Calculated properties

* dhcp La (P63/mmc), (10-13) surface: r2SCAN+rVV10 (remark: perhaps lowered by a distortion) surface energy 0.93 J/m²
* HgGa4As4S (Cm): HSE06 hybrid DFT calculated band gap 1.19 eV
* 2H-AuAlO2 (P63/mmc): r2SCAN meta-GGA electronic permittivity by r2SCAN 7.55
* KHg(OCN)3 (Pnma, No. 62): HSE06 hybrid DFT calculated least direct gap 4.91 eV, calculated band gap with spin-orbit coupling 4.76 eV
* Ni8AlB15O32 (P1, No. 1): r2SCAN+U volume 7.8 Å³ per atom
* pyrochlore Tl2Ir2O7: r2SCAN meta-GGA bulk modulus 188 GPa
* Hf4ZrC4 (Cm, No. 8): r2SCAN meta-GGA bulk modulus 198 GPa
* ScNb3(PO4)6 (R3, No. 146): r2SCAN+rVV10 elongation of the equilibrium shape 1
* KAuTe (P6_3/mmc, No. 194): r2SCAN meta-GGA net magnetic moment 0.00 μB per atom
* BaAgP (P63/mmc): r2SCAN meta-GGA bulk modulus 56 GPa
* corundum-type Mg4Ta2O9, ion: Mn2+: r2SCAN+U, scaled to measurement energy of Mn²⁺'s emission from r2SCAN+U 1.67 eV
* CuHg2AlS4 (I-4, No. 82), neutral missing S atom: r2SCAN meta-GGA change of the net moment by a vacancy 0.00 μB
* LaSi (Cmcm, No. 63): r2SCAN meta-GGA largest atomic moment 0.16 μB, magnetisation 0.00 T, size of the spin polarisation at Fermi level 0.00 %, lead of parallel spins over the best other order -14 meV per magnetic atom
* LuAl3C3(10-10) slab (P6_3/mmc, No. 194): r2SCAN meta-GGA ionization potential 3.92 eV
* Rb2SiAs2(110) slab (Ibam, No. 72): r2SCAN meta-GGA surface energy 0.20 J/m²
* Ga7SbSe20 (Cm): rev-vdW-DF2 density 5.04 g/cm³, energy above competing phases 48 meV/atom